Computed values

At the B3LYP-D4/C-PCM with no outer waters level, [Hf(C₆H₄O₂)(OH)₂(H₂O)₂](aq) (distorted octahedral, singlet, ligand bound by 2 phenolic O; ligand, in any protonation state: catecholate) shows a shortest bond length from Hf to the ligand's phenolic O of 2.082 Å, a longest bond length from Hf to the ligand's phenolic O of 2.112 Å, a minimum hafnium–oxygen bond length to an OH ligand of 2.004 Å, a greatest hafnium–oxygen distance to coordinated OH⁻ of 2.009 Å, a length of the shortest Hf–OH₂ bond of 2.273 Å and a longest Hf–O(H2O) bond of 2.315 Å.